TiSi2 in Fddd, No. 70, random substitution of silicon by carbon, 9% of Si sites, equivalent to 6.2 per 100 total lattice sites
functional: PBEsol
electronic density of states at the Fermi energy, N(EF): 0.38 states/(eV atom)

TaAs in I41md, free-standing 1.21 nm thick (100) film, 7 atomic layers
functional: PBEsol on rescaled r2SCAN geometries
remark: functionals differ widely on its moments
electronic density of states at the Fermi energy, N(EF): 0.469 states/(eV atom)